Pbca HfO2 with 6.25% Sc cation-site substitution, 1.56% compensating O-site vacancies and 3.12% uncompensated O-site vacancies, stress-free, one quasi-random Hf30Sc2O61 cell / DFT-r2SCAN (remark: not checked against measurements) / energy relative to the polar orthorhombic Pca2_1 phase -11.3 meV per formula unit
tetragonal (P42/nmc) Hf0.5Zr0.5O2 with Nb on 6.25% of the cation sites and N on 3.12% of the anion sites, stress-free, one quasi-random Hf15Zr15Nb2O62N2 cell / r²SCAN+rVV10 (remark: this method missed its lab check) / energy relative to the polar orthorhombic Pca2_1 phase 45.1 meV per formula unit
antipolar orthorhombic (Pbca) HfO2 with Sn on 3.12% of the cation sites and uncompensated vacancies on 1.56% of the O sites, stress-free, one quasi-random Hf31SnO63 cell / DFT (LDA) (remark: not checked against measurements) / energy relative to the polar orthorhombic Pca2_1 phase -13.7 meV per formula unit
yttrium and fluorine co-doped monoclinic ZrO2 (P21/c) with cation-site and anion-site dopant fractions of 12.5% and 6.25% respectively, stress-free, one quasi-random Zr28Y4O60F4 cell / DFT-PBEsol (remark: not checked against measurements) / energy relative to the polar orthorhombic Pca2_1 phase -45.3 meV per formula unit